rutile-type zirconia (P4₂/mnm, No. 136), under 8 GPa pressure | HSE06 | calculated bandgap energy: 5.27 eV; vs experimental value: ZrO2 (phase not stated) at ambient pressure: band gap 5.6 eV (nominal reported gap)
Y2Ir2In (Immm), -3% biaxial strain in the (100) plane | HSE06 | calculated bandgap energy: 0.00 eV
ordered Ge₀.₇₅Sn₀.₂₅ (P-6m2, No. 187) | optB86b-vdW | calculated bandgap energy: 0.00 eV
AsLi₂Na (R3m, No. 160), fixed NaLi₂P cell | LDA | calculated bandgap energy: 0.23 eV